Li3AgBr3I (Cm) by HSE06 hybrid DFT → lowest zone-centre optic mode frequency (negative when imaginary) 40.81 cm⁻¹
V3Mo (P4/mmm) by SevenNet-l3i5 (machine-learned potential) → lowest zone-centre optic mode frequency (negative when imaginary) 117.4 cm⁻¹